Calculated properties

| Formula | Symmetry | Method | Result |
|---|---|---|---|
| BaMnCO3F2 | No. 176 | r2SCAN+U | mean Mn spin moment together with the spin it induces in its surroundings 5 μB |
| BaMnCr2O8 | P-3m1 | r2SCAN+U | distance between the nearest chromium and oxygen atoms 1.63 Å; distance between the nearest manganese and oxygen atoms 2.10 Å; distance between the nearest barium and oxygen atoms 2.80 Å |